Calculated properties

Task: estimate the r²SCAN result for one additional B atom incorporated in an amorphous Ti35Al15N50 matrix (in one cell, at the highest saddle of the easiest endless path, with nearby atoms N 1.43, N 1.44, Ti 2.23, Ti 2.33, Ti 2.53 Å away, without zero-point energy) (remark: not checked against measurements; a site's energy may be too low, if the glass itself settled; a cell of the glass isn't fully settled; the settled glass's own saddles weren't calculated, which makes the barrier unsure; a most stable site has a host atom moved to another place, and a lower one may have been missed; for H in metallic glasses such barriers are mostly above the measured ones; a learned potential made the glass).
Answer: diffusion activation energy 2.95 eV

Q: What does GGA-PBEsol give for one additional O atom incorporated in an amorphous VN matrix (begun with parallel moments, in one cell, at the highest saddle of the easiest endless path, with nearby atoms V 1.85, V 1.94, V 1.98, V 2.13, V 2.17 Å away, without zero-point energy) (remark: not checked against measurements; a most stable site has a host atom moved to another place, and a lower one may have been missed; for H in metallic glasses such barriers are mostly above the measured ones; a learned potential made the glass)?
A: The diffusion activation energy is 3.10 eV.

Q: What does RPBE on rescaled r²SCAN geometries give for an extra F atom in amorphous Ta4N (mean over cells, without zero-point energy) (remark: not checked against measurements; a most stable site has a host atom moved to another place, and a lower one may have been missed; for H in metallic glasses such barriers are mostly above the measured ones; a learned potential made the glass)?
A: The diffusion activation energy is 2.07 eV.

Task: estimate the PBEsol on rescaled r²SCAN geometries result for one additional O atom incorporated in an amorphous Ti42C17N41 matrix (mean over cells, without zero-point energy) (remark: not checked against measurements; a most stable site has a host atom moved to another place, and a lower one may have been missed; an unconverged hop may be higher; a cell of the glass isn't fully settled; the settled glass's own saddles weren't calculated, which makes the barrier unsure; for H in metallic glasses such barriers are mostly above the measured ones; a learned potential made the glass).
Answer: diffusion activation energy 3.29 eV